First-principles data

the reaction SiI2CH3* → SiICH3* + I* on Si-terminated C49-TiSi2(021) (axes a < c < b) by r2SCAN+rVV10//rev-vdW-DF2 (remark: the same calculation in rev-vdW-DF2 missed its lab check; the surface itself rearranges) => activation energy (E_a) relative to the adsorbed reactant state 0.27 eV
Ti2N [P42/mnm], anti-rutile-type structure, in shear on (010) along [001], other stresses relaxed by r²SCAN => shear-induced dilatation at 1.4% shear strain 0.0 %, shear-induced dilatation at 3.5% shear strain 0.1 %, shear-induced dilatation at 7% shear strain 0.2 %, shear-induced dilatation at 10.5% shear strain 0.5 %, shear-induced dilatation at 14% shear strain 0.7 %, shear-induced dilatation at 17.5% shear strain 0.8 %
bilayer of α-In2Se3-type Al2Se3 (fourfold side up) on α-In2Se3-type Al2Se3 (fourfold side down) sliding from AbBcA BcAaB to AbBcA CaBbC stacking, sites lettered from the bottom, anions in capitals by DFT-LDA (remark: not checked against measurements; the LDA lacks long-range dispersion) => interlayer binding energy (in AbBcA BcAaB stacking) 9.18 meV/Å²
gaseous Si(OMe)3(OPh), name: trimethoxy(phenoxy)silane by binary-encounter-Bethe (BEB) theory on G0W0 levels//ωB97X-D3(BJ) (remark: this method missed its lab check) => total electron-impact ionization cross section at the peak 32.2 Å²
columbium carbide [Fm-3m], F trapped at a vacancy of C, F next to 6 Nb and 12 C, including the vacancy's formation, F taken from F2 gas, removed C referred to the pure element by PBEsol on rescaled r2SCAN geometries (remark: not checked against measurements; the defect's cell may have distorted, which slightly raises its energy) => solution energy without ZPE correction -2.13 eV, zero-point-corrected dissolution energy (zero-point term from r²SCAN) -2.13 eV
indium substituting for silicon near the interface of amorphous SiO2 on amorphous InGaZnO4, 0.9 Å into the amorphous SiO2 from interface 2, at a site bonded to 4 O, Fermi level at the VBM of amorphous InGaZnO4, against tetragonal In and Si by HSE (remark: one site in one model; includes a wider rearrangement of the stack; a hybrid's energy for a metal is a doubtful reference; not checked against measurements) => E_f (q = 0) 5.91 eV, E_f (q = -1) 6.71 eV
Si0.5Ge0.5(100) (2×1), H-capped on every dimer atom, with 4.9 nm⁻² of the H exchanged for Cl, recoil ejection of SiCl from the surface, kick along the outward normal to the group SiCl as a whole, which has 3 Si-Ge bonds to the surface and whose Si lies 2.03 Å below the highest atom, 1.22 nm² cell at 0 K, one trajectory after a recoil of 7.965 eV by r2SCAN molecular dynamics => kinetic energy of the SiCl centre-of-mass motion normal to the surface after 120.3 fs 1.12 eV, kinetic energy of the SiCl centre-of-mass motion normal to the surface after 148.9 fs 0.87 eV, kinetic energy of the SiCl centre-of-mass motion normal to the surface after 181.9 fs 0.69 eV
wurtzite gallium mononitride [P6_3mc], cadmium–lithium defect pair (Cd_Ga–Li_i), charge +1, spin 1/2, about Cs symmetry, nucleus: Ga with 4 N at 1.94 Å, 1.94 Å from the atom with the most spin, mean of 2 alike by HSE => ⁶⁹Ga nuclear quadrupole coupling eQV_zz/h 11.2 MHz, EFG asymmetry (V_xx − V_yy)/V_zz 0.44, spin-up minus spin-down electron count in the atom's Voronoi cell -0.006 electrons, s-orbital spin population in the atom's PAW sphere -0.005 electrons, site-projected net spin of p character (PAW sphere) -0.009 electrons, atomic d spin population ρ_d (PAW sphere) 0.009 electrons
hydroxylated monoclinic HfO2(-111), with 2.3 terminal OH and 2.3 bridging OH per nm², surface Hf atom (bonded to 6 O, and to N of the adsorbate; 1.5 Å below the adsorbate-free surface's top heavy atom; one of 2 alike) beside intact adsorbed Sn(NMe2)4, coverage 0.76 per nm² by HSE06 ΔSCF on r2SCAN+rVV10 geometries (remark: its lab check passed, but had no case like this; at best metastable, as a reacted form is lower; less sure for a transition metal in a compound) => E_B(Hf 4f7/2) − E_B(substrate Hf 4f7/2) -0.01 eV
Mo [Im-3m], ordered alloy with Ag on 1 of 16 Mo sites, neutral Mo15Ag cell of symmetry Pm-3m by r²SCAN (remark: good to about 1 Å³) => solute-induced change in volume ΔV per atom of silver, referenced to the pure matrix 1.5 Å3
Cd-doped InAlP2 (P-4m2, 6.25% of Al sites substituted, 6.8×10²⁰ cm⁻³), ordered alloy, periodic array of neutral dopants, at the undoped r2SCAN lattice, no spin-orbit coupling by TASK on r2SCAN geometries (remark: the same calculation in HSE06 missed its lab check; the band edge that is followed isn't the host's outermost in this method) => theoretical Δ(E_C − E_V) of the pristine host with the same density p of jellium-compensated holes 0.032 eV
m-HfO2 (001) slab in vacuum (P21/c, 6 cation layers), 2×1 cell, bare, doped with 2 Nd for Hf and 1 O vacancy per 53 Å² cell, dopants in the outermost cation layer by r2SCAN+rVV10 (remark: not checked against measurements; includes a lasting rearrangement of the host) => average effective coordination number of Nd 4.65, mean Nd–ligand bond length 2.329 Å, average atoms-in-molecules (AIM) charge on neodymium 2.16 e, d_min(Nd–Nd) 4.57 Å, closest Nd-to-O-vacancy distance 2.28 Å, avg. bond-vector change (far from dopants) 0.03 Å
Cu [Fm-3m], cleavage through a sheet of Y on Cu sites in the (100) plane, 3.92 Y per nm² or 1 per 4 primitive cells of the plane, neutral cell, cut between atomic planes 1.79 Å apart by RPBE on rescaled r2SCAN geometries (remark: not checked against measurements) => W_sep(with Y) − W_sep(pure) per Y atom for rigid cleavage -0.44 eV, rigid-block cohesive strength estimated at the separation of maximum traction in r2SCAN 15.3 GPa, relative change in peak traction compared with the pure crystal, estimated at the r2SCAN peak opening -16.1 %
amorphous gallium-zinc oxide (1:2 Ga:Zn), Ga atom (bonded to 5 O; 3.47 Å from the defect) at an O vacancy holding one H (charge +1; as H on metal; the missing O was bonded to 4 Zn; nearest metals Zn at 1.7 Å, Zn at 1.9 Å, Zn at 2.1 Å, Zn at 2.4 Å and Zn at 3.4 Å) by r²SCAN (remark: not checked against measurements; a learned potential made the glass; without the cell's charged background, about 0.2 eV higher per unit of positive charge; with the core hole its sign may differ) => initial-state ΔBE(Ga 1s) vs. the Ga mean in the defect-free film 0.12 eV, initial-state Ga 1s core-level binding energy shift relative to the same atom in the defect-free structure -0.06 eV
Ca-doped Sr5Ti4O13 (Ruddlesden-Popper phase, 2 Sr replaced per 2 formula units), lowest arrangement found, stress-free, space group Cc by r2SCAN+rVV10 (remark: not checked against measurements) => max. O displacement from ideal site 0.36 Å
amorphous gallium-zinc oxide (2:1 Ga:Zn), Ga atom (bonded to 4 O at 1.81 to 1.86 Å) (the higher in coupling of 2 such), defect-free, quenched sample 5 by LAK on r2SCAN geometries (remark: such values missed their lab check; a learned potential made the glass) => C_Q(⁷¹Ga) 10.8 MHz
hydrogen interstitial (H_i) in amorphous In-Ga oxide with In:Ga = 1:1, 180-atom sample no. 4 by HSE06 (relaxed in HSE06) + transition-state theory with r2SCAN prefactors (remark: a learned potential made the glass; the activation energy is too high, to judge by measurements) => common logarithm of the pre-exponential diffusion constant D₀ in cm² s⁻¹, charge state +1, 100 to 400 °C -1.5
alpha-aluminum(III) oxide [R-3c], fluorine–germanium defect pair (F_O–Ge_Al), charge +1, spin 1/2, about C1 symmetry, nucleus: O with 3 Al at 1.86 to 1.96 Å and 1 Ge at 1.91 Å, 1.91 Å from the atom with the most spin by r2SCAN on HSE06 geometries (remark: this charge is never the stable one; the sign means little, as η is near 1) => ¹⁷O quadrupolar coupling constant C_Q -3.01 MHz
hexagonal ZnO (P63mc) in which Lu substitutes for 1.39% of the Zn (dopant concentration 5.9×10²⁰ cm⁻³), periodic array of neutral dopants, at the undoped r2SCAN lattice, no spin-orbit coupling by r²SCAN (remark: not checked against measurements) => doped-to-undoped band velocity ratio at the Fermi surface, corrected for supercell band folding 1, unfolded-band spectral weight at k_F 99 %, projection of the band onto Lu atoms at the Fermi surface 0.8 %, replaced-atom character of the undoped band at the Fermi surface 0.6 %
w-aluminium nitride, palladium-for-aluminum substitution (Pd_Al), charge +2, spin 1/2, about Cs symmetry, nucleus: Pd with 4 N at 1.96 to 2.00 Å, part of the defect and with the most spin by HSE (remark: transition-metal guests' couplings missed their lab check; the orbital term is left out, and may be large) => anisotropic hyperfine parameter b for ¹⁰⁵Pd (A∥ = a + 2b) 28.7 MHz
diffusion of the pair of substitutional Al and a vacancy on Si sites in bulk C11b WSi2 by RPBE (remark: not checked against measurements) => barrier to migration 0.61 eV
a-Al2O3 between two Mo(110) contacts (6.2 extra O/nm²), O atom (bonded to 2 Al at 1.70 to 1.72 Å with an angle of 142°; 3.1 Å from the defect's centre; 2.7 Å into the amorphous Al2O3 from the electrode's outer plane) at Si on Mo's site (0.3 Å into the electrode from the electrode's outer plane) in a stack by r2SCAN ΔSCF (remark: atoms' shifts narrowly missed their lab check; one small model of the interface; the stack has a lower, rebuilt form; the shift's zero is unsure by a few tenths of an eV) => O 1s binding energy minus its average over sites 3 to 5.5 Å from the metal in amorphous Al2O3 without the defect -1.70 eV
association complex formed by CrO2Cl2 and AlI3 in the gas phase before they exchange ligands to yield CrO2ClI and AlClI2, singlet by ωB97X-D3(BJ) => Cr–Cl distance (bond broken in the reaction) 2.08 Å, Mayer bond index of the Cr-Cl bond that the reaction cleaves 1.14, Al–I distance (bond broken in the reaction) 2.47 Å, Mayer bond index of the Al-I bond that the reaction cleaves 1.15, chromium–iodine distance for the bond that the reaction forms 3.98 Å, Mayer bond order of the Cr–I bond formed in the reaction 0.07
InF3 (01-12), ligand transfer F* + SiCl4 → Cl* + SiFCl3, which hands Cl to a top In atom (originally bonded to 6 F), 1.17 nm² cell by rev-vdW-DF2//r2SCAN+rVV10 (remark: r2SCAN+rVV10 missed its lab check on barriers; a more strongly bound state lies off this path) => E_a,overall (largest rise from any state to a later one, incl. desorption) 0.34 eV